AlMe3 adsorbed on the bare ruthenium (0001) surface, not dissociated, surface concentration 0.99E14 cm-2 by r²SCAN+rVV10 (remark: at best metastable, as a reacted form is lower in r2SCAN+rVV10) → shortest C_ads–Ru_surf bond distance 2.34 angstrom, shortest Al_ads–Ru_surf bond distance 2.47 angstrom, maximum change in Al–C bond length upon adsorption 0.154 angstrom, maximum change in C–H bond length upon adsorption 0.029 angstrom